DFT results

r2SCAN+rVV10 run on MnKTe₂ in I4̄m2 finished: mass density = 4.43 g/cm^3, energy above the convex hull of competing phases = 124 meV per atom, cohesive energy Ec = 3.07 eV/atom, total DOS at the Fermi energy = 0.37 per eV per atom
DFT-r2SCAN run on CsFeC₂O₆ in R3̄ finished: maximum on-site magnetic moment = 3.96 Bohr magnetons, spontaneous magnetization = 0.00 T, energy change from FM to the most stable non-FM ordering = -31 meV per magnetic atom
DFT-r2SCAN run on Mn₃NaO₆ in Cmcm, element: Na finished: E_hull after complete Na extraction = 79 meV per atom
r2SCAN+rVV10 run on MnAc₂O₄ in I4/mmm finished: mass density = 8.43 g/cm^3, energy above the convex hull of competing phases = 93 meV per atom, cohesive energy Ec = 6.34 eV/atom
DFT-r2SCAN run on Lu₂O₂Se in I4/mmm finished: mass density = 9.24 g/cm^3, energy above the convex hull of competing phases = 66 meV per atom, cohesive energy Ec = 6.66 eV/atom
r2SCAN+rVV10 run on Eu₂IF₃ in P6₃/mmc finished: mass density = 6.97 g/cm^3, energy above the convex hull of competing phases = 22 meV per atom, cohesive energy Ec = 5.07 eV/atom
DFT-r2SCAN run on V₂Cd₃O₈ in C2/m finished: ΔHf = -1.99 eV/atom
DFT-r2SCAN run on Ge₃As₂ in P3̄m1 finished: ΔHf = -0.01 eV/atom